Simulation summary

At the DFT-r2SCAN level, Cu4As6N12O [I-43m, cubic] (12 GPa) shows a largest atomic spin magnetic moment of 0.558 Bohr magnetons. At the HLE16 level, V2CoIrSi2 [P-4m2, tetragonal] (remark: doubtful: the gap is so narrow that the bands may be crossed or inverted) shows a calculated E_gap of 0.1 eV. At the TASK level, C5H8NO3PS [P21/c] (at 4.5 GPa) (remark: doubtful) shows a me* of 6.48 m0. At the PET-OMAD-S (machine-learned potential) level, Ta5Cd2C3 [R-3m, rhombohedral] shows a single-crystal elastic constant C44 of 81.77 GPa, a Poisson's ratio (Hill) of 0.281, a vL (polycrystal) of 4.469 km s⁻¹, a shear sound speed (polycrystalline) of 2.465 km s⁻¹ and a Debye temperature derived from elastic moduli of 336.6 K. According to HSE06+D3, COSe [R3m] (+1.5% biaxial strain in the (10-10) plane) has a lowest zone-centre optic mode frequency (negative when imaginary) of 72.05 1/cm. At the TM level, CrAu3 [Pm-3m, cubic] (+2% equibiaxial strain in (001)) shows a near-Fermi-level density of states (DOS, window half-width ≈ 0.2 eV) of 0.439 states/eV per atom, an average vF of 5.265 10⁵ m/s, a DOS spin polarization near EF of 2.42 % and a largest atomic spin magnetic moment of 3.789 Bohr magnetons. At the HSE03 level, La6C2BiSb [Fm-3m, cubic] shows a calculated E_gap of 0.0 eV. According to PET-OMat-S (machine-learned potential), SbS3 [P-1, triclinic] (remark: doubtful: it includes the strain energy of another functional's geometry) has an E_form of 0.0 eV per atom. According to DFT-HSE06, ordered Na0.25Li0.75O [P-1, triclinic] (P-1-type order, 44% pairs of dissimilar atoms) (remark: doubtful: it includes the strain energy of another functional's geometry) has an energy relative to the Cm ordering of -21.01 meV atom⁻¹. At the DFT-HSE06 level, LuAgTeSe [P2/m] shows a calculated E_gap of 1.4 eV. At the DFT-PBEsol level, Ge7S2SeTe4 [R3m, rhombohedral] (+0.8% equibiaxial strain in (0001)) shows an elastic strain energy of 0.946 meV atom⁻¹ and a mean biaxial stress (tension positive) of 0.854 GPa. At the MACE-MPA-0 (machine-learned potential) level, Sn2TiO4 [P42/mbc] shows a volume per atom of 16 A^3/atom.